DFT results

At the r²SCAN level, MoAl₃ [Immm] shows an interband ε2 at 0.5 eV of 20, an interband ε2 at 0.75 eV of 12, an interband ε2 at 1 eV of 12, an interband ε2 at 1.25 eV of 9.5, an interband ε2 at 1.5 eV of 9.2 and an interband ε2 at 2 eV of 21.
According to r²SCAN, ScRuIrIn [Pmmm] has an interband ε2 at 3 eV of 15 and an interband ε2 at 5 eV of 12.
According to r²SCAN, Pd3CuBe2 [P4/mmm] has an interband ε2 at 0.5 eV of 25, an interband ε2 at 0.75 eV of 26, an interband ε2 at 1 eV of 24, an interband ε2 at 1.25 eV of 21, an interband ε2 at 1.5 eV of 21 and an interband ε2 at 2 eV of 16.
According to r²SCAN, Pd2Pt3Cu2 [C2/m] has an interband ε2 at 0.5 eV of 154, an interband ε2 at 0.75 eV of 83, an interband ε2 at 1 eV of 56, an interband ε2 at 1.25 eV of 40, an interband ε2 at 1.5 eV of 31 and an interband ε2 at 2 eV of 21.
According to r²SCAN, Ca2Pd3Pt [R-3m] has an interband ε2 at 3 eV of 10 and an interband ε2 at 5 eV of 4.6.
At the r²SCAN level, Pt₈Zn₂Si [C2/m] shows an interband ε2 at 0.5 eV of 93, an interband ε2 at 0.75 eV of 63, an interband ε2 at 1 eV of 54, an interband ε2 at 1.25 eV of 39, an interband ε2 at 1.5 eV of 30 and an interband ε2 at 2 eV of 22.
At the r²SCAN level, La₂Pd₃AlSn₄ [P-4m2] shows an interband ε2 at 0.5 eV of 48, an interband ε2 at 0.75 eV of 22, an interband ε2 at 1 eV of 19, an interband ε2 at 1.25 eV of 19, an interband ε2 at 1.5 eV of 19 and an interband ε2 at 2 eV of 20.
At the r²SCAN level, MgHfAuIn [P4mm] shows an interband ε2 at 3 eV of 20 and an interband ε2 at 5 eV of 5.1.
At the r²SCAN level, La₃Ru₂Al₃ [C2/m] shows an interband ε2 at 0.5 eV of 54, an interband ε2 at 0.75 eV of 51, an interband ε2 at 1 eV of 35, an interband ε2 at 1.25 eV of 30, an interband ε2 at 1.5 eV of 25 and an interband ε2 at 2 eV of 23.
According to r²SCAN, SrCaPtAu [Amm2] has an interband ε2 at 3 eV of 10 and an interband ε2 at 5 eV of 4.7.
At the r²SCAN level, Rh₅CuAl₄ [P4/mmm] shows an interband ε2 at 3 eV of 12 and an interband ε2 at 5 eV of 4.8.
At the r²SCAN level, Zr₂Ni₂Cu [P4/mbm] shows an interband ε2 at 3 eV of 17 and an interband ε2 at 5 eV of 8.2.